Calculated properties

Formula & Space group & System & Method & Calculated VBM–CBM gap [eV] & measured \\
\hline
ordered LiCaAs0.5P0.5 & P-4m2 & - & B3PW91 & 2.9 & - \\
GaBaGe & P-6m2 & - & OFR2 & 0.0 & - \\
ordered Zr0.5Ti0.5CuSi2 & P4mm & - & BLYP & 0.0 & - \\
Hg2Ca3P4 & C2/m & lattice parameters set to Ca3Zn2P4 values & DFT (PBEsol) & 0.0 & - \\
InNbF6 & Fm-3m & - & RS-DDH & 6.5 & - \\
BaAg2InSn & Imm2 & - & DFT-LDA & 0.0 & - \\
MoY6O12 & R-3 & uniaxial strain ∥ [11-20]: +3% & HLE17 & 2.3 & - \\
Al2B3P5 & Imm2 & - & DFT (PBEsol) & 0.0 & - \\
Rh2Ni3 & Immm & -1.5% biaxial strain in the (100) plane & HSE03 & 0.0 & - \\
Ta2BaO6 & P-31m & - & v2-sregTM & 4.5 & Ta2BaO6 (orthorhombic): band gap = 4.1 eV \\
MoNbTe4 & P-6m2 & - & r2SCAN+rVV10 & 0.0 & - \\
PbSrBrCl3 & Pmm2 & - & hybrid DFT (HSE06) & 4.0 & - \\